Calculated properties

NiFeSe2 [P-4m2] by r²SCAN+rVV10 -> Ni 3d partial density of states at the Fermi level per eV per Ni atom 1.30, Fe 3d partial density of states at the Fermi level per eV per Fe atom 0.46, Se 4p partial density of states at the Fermi level per eV per Se atom 0.47
Ti-Zn compound Ti3Zn7 [No. 12] by r²SCAN -> mean Ti Bader volume 11.6 Å3, mean Zn Bader volume 16.0 Å3
Y3Ir2Si (yttrium iridium silicide) [No. 62] by r²SCAN -> density of states at the Fermi level with spin-orbit coupling 0.69 per eV per atom, cohesive energy per atom with spin-orbit coupling (SOC) 5.83 eV/atom
Ba-Rh-Sn compound BaRhSn5 [No. 123] by r²SCAN -> unscreened Drude plasma energy 3.54 eV, unscreened plasma energy (minimum over polarisation directions) 3.21 eV, energy of the lowest plasmon mode 12.73 eV, plasmonic quality factor −ε1/ε2 at 633 nm 0.17, solar absorptance αs (opaque) 35 %, visible light transmittance of a 10 nm film 17 %
CaRhAlSi2 (calcium rhodium aluminum silicide) [No. 119] by r²SCAN -> heat of formation -0.72 eV/atom
BaCuBiAs (barium copper bismuth arsenide) [No. 129] by r²SCAN+rVV10 -> density of states at the Fermi level 0.51 per eV per atom
Mg-Ti-Rh-Ga compound MgTiRhGa [No. 216] by r²SCAN -> bulk modulus B0 142 GPa
Ti-Ir-Zn compound Ti4IrZn [No. 123] by r²SCAN -> ε′(633 nm) 3.2, imaginary part of the dielectric function at 633 nm 32
Al2Ga2GeO8 [No. 12] by r²SCAN shifted to the HSE06 gap -> RI (long-wavelength limit) 1.76, electronic dielectric constant 3.09, optical constant n at 589 nm 1.78, long-wavelength Δn 0.050, birefringence at 589 nm 0.051, νd 60
LaMg6Si2 [P4/mmm] by r²SCAN -> electric field gradient (EFG) Vzz at lanthanum nuclei 4.86 ×10²¹ V/m², asymmetry parameter of the electric field gradient at La 0.00, magnitude of the La quadrupole coupling constant 24.2 MHz, frequency of the uppermost La NQR line 5.19 MHz, electric field gradient (EFG) Vzz at silicon nuclei 2.30 ×10²¹ V/m², asymmetry parameter of the electric field gradient at Si 0.00
C26H30Cl2F2N4O2Pd [No. 2] by r²SCAN+rVV10 -> number of electrons in occupied 2p states per N atom 3.5, N 2p-band center vs. VBM (occupied states) -5.25 eV, number of electrons in occupied 1s states per H atom 0.7, H 1s-band center vs. VBM (occupied states) -5.29 eV, number of electrons in occupied 4d states per Pd atom 8.7, Pd 4d-band center vs. VBM (occupied states) -1.60 eV
Pt-Cu-Zn compound Pt2CuZn6 [No. 12] by r²SCAN -> Pt 5d partial density of states at the Fermi level per eV per Pt atom 0.17, Cu 3d partial density of states at the Fermi level per eV per Cu atom 0.10, Zn 3d partial density of states at the Fermi level per eV per Zn atom 0.006
ordered Ti2In0.5Ga0.5N [No. 187] by r²SCAN -> electric field gradient (EFG) Vzz at indium nuclei -21.4 ×10²¹ V/m², asymmetry parameter of the electric field gradient at In 0.00, magnitude of the In quadrupole coupling constant 400 MHz, frequency of the uppermost In NQR line 66.6 MHz, electric field gradient (EFG) Vzz at gallium nuclei -14.9 ×10²¹ V/m², asymmetry parameter of the electric field gradient at Ga 0.00
Hf4O (hafnium oxide) [No. 43] by r²SCAN -> resistivity–mean free path product along the worst axis 33.6 ×10⁻¹⁶ Ω m²
Sr-Ni compound Sr2Ni [No. 62] by r²SCAN+rVV10 -> density of states at the Fermi level 0.60 per eV per atom
GdBiO4 [C2/c] by r²SCAN shifted to the HSE06 gap -> refractive index at 589 nm for light polarized along b 2.38, n (λ = 589 nm, E nearly ⊥ bc) 2.39, refractive index at 589 nm at 6° to the c axis 2.49